{"compound": "Ti₂MoNi", "space_group": "P4/mmm", "method": "TM", "DOS within ~0.2 eV of E_F [states/eV per atom]": 0.957}
{"compound": "Hg₃S₂Se", "space_group": "Imm2", "method": "DFT (LDA)", "arithmetic mean of the Voigt and Reuss shear moduli [GPa]": 15.55, "E_Hill [GPa]": 43.08, "ν_VRH": 0.385, "speed of sound (longitudinal, polycrystalline) [km s⁻¹]": 3.227, "polycrystalline shear wave velocity [km s⁻¹]": 1.397, "elastic Debye temperature θ_D [K]": 158.8}
{"compound": "KOsF₆", "space_group": "R-3m", "method": "r²SCAN+D3(BJ)", "heat of formation [eV atom⁻¹]": -2.40}
{"compound": "TiGaSi", "space_group": "Cmcm", "system": "-0.8% uniaxial strain along [010]", "method": "CHGNet 0.3.0 (machine-learned potential)", "lowest zone-center optical phonon frequency (negative if imaginary) [cm-1]": 66.93}
{"compound": "two-layer pseudowollastonite (CaSiO₃)", "system": "+2% biaxial strain in the (001) plane, other dimensions held", "method": "GW (G0W0 from r²SCAN)", "calculated band-gap energy [eV]": 7.30}
{"compound": "Fe₃PtMn₂", "space_group": "Cmmm", "method": "DFT (PBEsol)", "remark": "doubtful", "bulk elastic modulus [GPa]": 179}
{"compound": "ordered Ga₀.₂₅Al₀.₇₅P₀.₂₅As₀.₇₅", "space_group": "Cm", "system": "-1.5% biaxial strain in the (010) plane", "method": "DFT (r2SCAN)", "ε(0)": 10.5}
{"compound": "Sr₂YInAg₂Se₆", "space_group": "Cm", "method": "DFT (PBEsol)", "heat of formation [eV atom⁻¹]": -1.20}